Simulation summary

Calculations on a neutral Se atom on Ge's site in clean (111) surface of germanium in its 2×2 adatom reconstruction (1.66 nm² slab cell) with HSE06-D3(BJ)//r2SCAN+rVV10 (remark: r2SCAN+rVV10 missed its lab check) yield a segregation energy L6 → L1 (3-fold), negative = favourable of -2.14 eV and a 6th-to-3rd-layer segregation energy, negative when segregation is favoured of -1.16 eV.